First-principles data

Crystal & Symmetry & System & Functional & Remark & Formation energy from the elements [eV/atom] \\
\hline
trigonal MgSnO2 & #156 & - & DFT (LDA) & doubtful: it includes the strain energy of another functional's geometry & -2.0 \\
tetragonal Pb2ZrNbO6 & #99 & - & vdW-DF-C09 & - & -2.5 \\
trigonal Zr10AlGaSn6 & #162 & - & LAK & doubtful: it includes the strain energy of another functional's geometry & -0.6 \\
tetragonal ScBa2BiO6 & #123 & P4/mmm order with 67% unlike pairs & DFT (LDA) & doubtful: it includes the strain energy of another functional's geometry & -2.8 \\
Zn2NCl & P3m1 & - & AM05 & - & -0.4 \\
trigonal Ce2NAs & #156 & - & PET-OMat-S (machine-learned potential) & - & -1.0 \\
HfZrN2 & C2/m & - & PET-OMAD-S (machine-learned potential) & - & -1.6 \\
rhombohedral AgAu3O2 & #166 & - & rSCAN & doubtful: it includes the strain energy of another functional's geometry & 0.0 \\
monoclinic FeMoPSb & #6 & - & DFT-PBE & - & -0.1 \\
orthorhombic PbZr3C2Ge2 & #35 & - & DFT (r2SCAN) & - & 0.0 \\
La2NiO4 & I4/mmm & - & DFT-PBEsol & - & -2.7 \\
rhombohedral CoRuSi2Ge2 & #166 & - & PET-OMat-S (machine-learned potential) & - & -0.2 \\
inverse perovskite Ti3InC & - & - & revPBE & - & -0.6 \\
orthorhombic MgY2NiCd & #65 & - & DFT-PBEsol & - & -0.4 \\
rhombohedral Al4HfZrC5 & #160 & - & SevenNet-l3i5 (machine-learned potential) & - & -0.4 \\
Ni2NBr & P-4m2 & - & DFT-PBE & doubtful: it includes the strain energy of another functional's geometry & 0.2 \\